First-principles data

EuInBS₄ in I-4 | r²SCAN+U, with Eu²⁺ and U = 5 eV | lowest empty 4f level in r2SCAN+U 10.4 eV | top of the occupied 4f states (r2SCAN+U) 0.0 eV
SrEuZr₂O₆ in Imm2 | r²SCAN+U, with Eu²⁺ and U = 5 eV | lowest empty 4f level in r2SCAN+U 13.1 eV | top of the occupied 4f states (r2SCAN+U) 2.1 eV
EuB₂O₂F₄ in P1 | r²SCAN+U, with Eu²⁺ and U = 5 eV | lowest empty 4f level in r2SCAN+U 13.1 eV | top of the occupied 4f states (r2SCAN+U) 2.2 eV
EuH₂B₂O₃ in P6₃cm | r²SCAN+U, with Eu²⁺ and U = 5 eV | lowest empty 4f level in r2SCAN+U 11.9 eV | top of the occupied 4f states (r2SCAN+U) 1.4 eV
Eu₂GeS₄ in P2₁ | r²SCAN+U, with Eu²⁺ and U = 5 eV | lowest empty 4f level in r2SCAN+U 10.7 eV | top of the occupied 4f states (r2SCAN+U) 0.5 eV
Eu2Sc2O5 in Ima2 | r²SCAN+U, with Eu²⁺ and U = 5 eV | lowest empty 4f level in r2SCAN+U 12.3 eV | top of the occupied 4f states (r2SCAN+U) 1.7 eV
LiEuAlF6 in F-43m | r²SCAN+U, with Eu²⁺ and U = 5 eV | lowest empty 4f level in r2SCAN+U 14.8 eV | top of the occupied 4f states (r2SCAN+U) 3.9 eV
RbEu₂Ta₃O₁₀ in P4/mmm | r²SCAN+U, with Eu²⁺ and U = 5 eV | lowest empty 4f level in r2SCAN+U 12.8 eV | top of the occupied 4f states (r2SCAN+U) 2.0 eV
EuCl2 in Pnma | r²SCAN+U, with Eu²⁺ and U = 5 eV | lowest empty 4f level in r2SCAN+U 12.1 eV | top of the occupied 4f states (r2SCAN+U) 1.7 eV
NaEuGaS₃ in C2/m | r²SCAN+U, with Eu²⁺ and U = 5 eV | lowest empty 4f level in r2SCAN+U 10.7 eV | top of the occupied 4f states (r2SCAN+U) 0.4 eV
EuF₂ in Fm-3m | r²SCAN+U, with Eu²⁺ and U = 5 eV | lowest empty 4f level in r2SCAN+U 15.6 eV | top of the occupied 4f states (r2SCAN+U) 4.8 eV
Eu₄Se₃F₄ in Amm2 | r²SCAN+U, with Eu²⁺ and U = 5 eV | lowest empty 4f level in r2SCAN+U 11.0 eV | top of the occupied 4f states (r2SCAN+U) 0.5 eV
Na₂EuSiO₄ in I-42m | r²SCAN+U, with Eu²⁺ and U = 5 eV | lowest empty 4f level in r2SCAN+U 12.1 eV | top of the occupied 4f states (r2SCAN+U) 1.4 eV
Eu₂H₃Cl in P-3m1 | r²SCAN+U, with Eu²⁺ and U = 5 eV | lowest empty 4f level in r2SCAN+U 8.4 eV | top of the occupied 4f states (r2SCAN+U) -2.0 eV
EuSiB₂O₆ in P1 | r²SCAN+U, with Eu²⁺ and U = 5 eV | lowest empty 4f level in r2SCAN+U 12.8 eV | top of the occupied 4f states (r2SCAN+U) 2.2 eV
Eu₂BrClF₂ in P4mm | r²SCAN+U, with Eu²⁺ and U = 5 eV | lowest empty 4f level in r2SCAN+U 12.9 eV | top of the occupied 4f states (r2SCAN+U) 2.2 eV
Eu₃BN₂Br₃ in R-3m | r²SCAN+U, with Eu²⁺ and U = 5 eV | lowest empty 4f level in r2SCAN+U 9.6 eV | top of the occupied 4f states (r2SCAN+U) -0.7 eV
EuI₂ in Pnma | r²SCAN+U, with Eu²⁺ and U = 5 eV | lowest empty 4f level in r2SCAN+U 10.0 eV | top of the occupied 4f states (r2SCAN+U) -0.3 eV
Eu₃HF₅ in Imm2 | r²SCAN+U, with Eu²⁺ and U = 5 eV | lowest empty 4f level in r2SCAN+U 12.9 eV | top of the occupied 4f states (r2SCAN+U) 2.2 eV
EuLuCuS₃ in Cmcm | r²SCAN+U, with Eu²⁺ and U = 5 eV | lowest empty 4f level in r2SCAN+U 9.5 eV | top of the occupied 4f states (r2SCAN+U) -0.7 eV
LiEuAlO₃ in Cc | r²SCAN+U, with Eu²⁺ and U = 5 eV | lowest empty 4f level in r2SCAN+U 12.4 eV | top of the occupied 4f states (r2SCAN+U) 2.1 eV
Ruddlesden-Popper Eu₂TiO₄ | r²SCAN+U, with Eu²⁺ and U = 5 eV | lowest empty 4f level in r2SCAN+U 12.7 eV | top of the occupied 4f states (r2SCAN+U) 2.1 eV
Eu₂H(BO₃) in C2/m | r²SCAN+U, with Eu²⁺ and U = 5 eV | lowest empty 4f level in r2SCAN+U 11.9 eV | top of the occupied 4f states (r2SCAN+U) 1.5 eV
EuInBS₃ in C2/m | r²SCAN+U, with Eu²⁺ and U = 5 eV | lowest empty 4f level in r2SCAN+U 9.4 eV | top of the occupied 4f states (r2SCAN+U) -0.7 eV
Eu(OH)Br in R3m | r²SCAN+U, with Eu²⁺ and U = 5 eV | lowest empty 4f level in r2SCAN+U 12.6 eV | top of the occupied 4f states (r2SCAN+U) 2.2 eV
NaEuPO₄ in P3m1 | r²SCAN+U, with Eu²⁺ and U = 5 eV | lowest empty 4f level in r2SCAN+U 12.5 eV | top of the occupied 4f states (r2SCAN+U) 2.1 eV
Eu2HBr4 in R-3m | r²SCAN+U, with Eu²⁺ and U = 5 eV | lowest empty 4f level in r2SCAN+U 10.9 eV | top of the occupied 4f states (r2SCAN+U) 0.7 eV
EuBr₂ in Pnma | r²SCAN+U, with Eu²⁺ and U = 5 eV | lowest empty 4f level in r2SCAN+U 11.3 eV | top of the occupied 4f states (r2SCAN+U) 0.8 eV
NaEu₂ReH₆ in Fm-3m | r²SCAN+U, with Eu²⁺ and U = 5 eV | lowest empty 4f level in r2SCAN+U 9.6 eV | top of the occupied 4f states (r2SCAN+U) -1.0 eV
Eu₂IBrF₂ in P4mm | r²SCAN+U, with Eu²⁺ and U = 5 eV | lowest empty 4f level in r2SCAN+U 11.8 eV | top of the occupied 4f states (r2SCAN+U) 1.2 eV
EuMgPBr in P6₃mc | r²SCAN+U, with Eu²⁺ and U = 5 eV | lowest empty 4f level in r2SCAN+U 9.7 eV | top of the occupied 4f states (r2SCAN+U) -0.5 eV
Eu2PO3N in C2/m | r²SCAN+U, with Eu²⁺ and U = 5 eV | lowest empty 4f level in r2SCAN+U 11.6 eV | top of the occupied 4f states (r2SCAN+U) 1.3 eV